Simulation summary

According to r2SCAN molecular dynamics, the recoil ejection of GeO from the surface of bare buckled-dimer Ge(100)-p(2×2) + O (1.6 nm⁻²) (kick along the outward normal to the group GeO as a whole with ligands that it shared with its neighbours, which has 3 Ge-Ge, 1 Ge-O and 1 O-Ge bonds to the surface and whose Ge lies 0.82 Å below the highest atom, 1.28 nm² cell at 0 K) (remark: not checked against measurements) has an estimated outward kinetic energy E_k retained by GeO after ejection by a recoil of 6.565 eV of 0.04 eV, an estimated outward kinetic energy E_k retained by GeO after ejection by a recoil of 7.292 eV of 0.60 eV and an estimated outward kinetic energy E_k retained by GeO after ejection by a recoil of 7.819 eV of 0.96 eV.